According to HSE06 on r²SCAN geometries, an O atom (bonded to 3 In and 1 Zn at 1.99 to 2.37 Å) (the higher in coupling of 2 such) in amorphous In-Zn oxide (In:Zn = 5:1) (defect-free, quenched sample 6) (remark: such values missed their lab check; a learned potential made the glass; the sign means little, as η is near 1) has a C_Q (e²qQ/h) of ¹⁷O of -3.42 MHz.
According to HSE06 on r²SCAN geometries, an O atom (bonded to 1 In and 3 Zn; 3.99 Å from the defect) at an O vacancy holding two H (charge +2; as one H on metal and a hydroxyl; the missing O was bonded to 2 In and 2 Zn; nearest metals In at 2.1 Å, Zn at 2.1 Å, Zn at 2.4 Å, In at 2.8 Å and Zn at 3.0 Å) in amorphous In-Zn oxide (In:Zn = 1:2) (remark: such values missed their lab check; a learned potential made the glass) has a C_Q (e²qQ/h) of ¹⁷O of -2.17 MHz.
According to DFT (r2SCAN), an O atom (bonded to 3 In and 1 Ga; 2.98 Å from the defect) at an O vacancy holding one H (charge -1; as H on metal; the missing O was bonded to 2 In and 1 Ga; nearest metals In at 1.9 Å, In at 2.1 Å, Ga at 2.4 Å, Ga at 3.3 Å and Ga at 3.4 Å) in amorphous mixed oxide of indium, gallium and zinc in the atomic proportions 3:2:1 (remark: such values missed their lab check; a learned potential made the glass; it may ionize in a larger cell; metals trap two of the electrons, and in HSE06 such forms are almost never as stable as charge +1) has a C_Q (e²qQ/h) of ¹⁷O of 3.34 MHz and an asymmetry ηQ of the quadrupole coupling tensor of 0.51.
At the LAK on r²SCAN geometries level, an O atom (of a hydroxyl; neighbours Ga at 1.96 Å (which has 5 O), Ga at 2.20 Å (6 O), In at 2.34 Å (4 O); H at 0.970 Å; 0.97 Å from the defect) at interstitial H (charge -1; as a hydroxyl; nearest metals Ga at 2.3 Å, Ga at 2.7 Å, Ga at 2.7 Å, Ga at 2.7 Å and In at 2.8 Å) in amorphous In-Ga oxide (In:Ga = 1:5) (remark: such values missed their lab check; a learned potential made the glass; metals trap two of the electrons, and in HSE06 such forms are almost never as stable as charge +1; includes a lasting rearrangement of the glass; the sign means little, as η is near 1) shows a C_Q (e²qQ/h) of ¹⁷O of -6.19 MHz and an asymmetry ηQ of the quadrupole coupling tensor of 0.82.
According to HSE06 on r²SCAN geometries, an O atom (bonded to 2 Ga and 1 Zn at 1.84 to 2.02 Å) in amorphous Ga-Zn oxide (Ga:Zn = 1:2) (defect-free, quenched sample 7) (remark: such values missed their lab check; a learned potential made the glass) has a C_Q (e²qQ/h) of ¹⁷O of 4.82 MHz.
According to HSE06 on r²SCAN geometries, an O atom (bonded to 3 Ga at 1.86 to 2.11 Å) in amorphous Ga-Zn mixed oxide with a molar Ga-to-Zn ratio of 1:5 (defect-free, quenched sample 6) (remark: such values missed their lab check; a learned potential made the glass) has a C_Q (e²qQ/h) of ¹⁷O of 4.06 MHz.
At the LAK on r²SCAN geometries level, an O atom (bonded to 4 Zn; 3.26 Å from the defect) at an O vacancy (charge 0; the missing O was bonded to 2 In and 2 Zn; nearest metals In at 1.2 Å, Zn at 2.0 Å, In at 2.5 Å, Zn at 2.7 Å and Zn at 3.6 Å) in amorphous In-Zn mixed oxide with a molar In-to-Zn ratio of 1:5 (remark: such values missed their lab check; a learned potential made the glass) shows a C_Q (e²qQ/h) of ¹⁷O of 1.74 MHz.
According to HSE06 on r²SCAN geometries, an O atom (bonded to 1 In and 3 Zn; 3.42 Å from the defect) at interstitial H (charge -1; as a hydroxyl; nearest metals In at 2.5 Å, Zn at 2.5 Å, Zn at 2.6 Å, Zn at 2.6 Å and Zn at 2.7 Å) in amorphous In-Zn mixed oxide with a molar In-to-Zn ratio of 1:3 (remark: such values missed their lab check; a learned potential made the glass; it may ionize in a larger cell; metals trap two of the electrons, and in HSE06 such forms are almost never as stable as charge +1; includes a lasting rearrangement of the glass; the sign means little, as η is near 1) has a C_Q (e²qQ/h) of ¹⁷O of 2.72 MHz.